DFT results

* scandium orthotantalate (ScTaO$_{4}$) (space group #65): MACE-MPA-0 (machine-learned potential) incompressibility 187 GPa
* CaPt$_{2}$Cd (space group #225): r2SCAN formation energy -0.59 eV atom⁻¹
* Al4SbAs3 (space group P-43m): PET-OMAD-S+D3(BJ) (machine-learned potential) mean atomic volume 23.7 Å3/atom
* InAl$_{2}$N$_{3}$ (space group #186): PBE mean atomic volume 12.4 Å3/atom
* beta-cupric selenide, +1.6% (001) biaxial strain, out-of-plane dimension fixed: PBEsol mean nearest-neighbour (NN) spacing 2.368 Å, shortest Se–neighbor distance in the first coordination shell 2.306 Å, first-shell Se bond distance (max.) 2.462 Å
* Cs2AgSbBr6 double perovskite (space group Fm-3m), -1% biaxial strain in the (001) plane: PBEsol mean atomic volume 33.7 Å3/atom
* CdZn$_{2}$O$_{3}$ (space group #8), [100], [010] shear strain component = +0.75%: r2SCAN mean nearest-neighbour (NN) spacing 2.005 Å, shortest Cd–neighbor distance in the first coordination shell 2.169 Å, first-shell Cd bond distance (max.) 2.208 Å
* Zr$_{2}$PtNiSn$_{2}$ (space group #160), +3% strain along the [1$\bar{1}$00] axis, no transverse cell relaxation: PBE (remark: doubtful) CBM effective mass 0.89 m_0
* SrVN$_{2}$ (space group #14): r2SCAN theoretical E$_{g}$^dir 0.462 eV
* Ru$_{2}$Ir$_{2}$Co (space group #160), uniaxial strain ε = +3% along [0001]: PET-OMat-S (machine-learned potential) total energy per atom referenced to zero strain 17.94 meV per atom, axial stress under uniaxial loading (tensile positive) 13.55 GPa
* potassium iodide (KI), 2D form: MACE-MPA-0 (machine-learned potential) lowest q = 0 optical phonon frequency ν$_{opt}$ (minus sign if imaginary) 25.20 cm^-1
* cadmium orthosilicate (Cd$_{2}$SiO$_{4}$) (space group #55): HSE06@PBE theoretical E$_{gap}$ 2.62 eV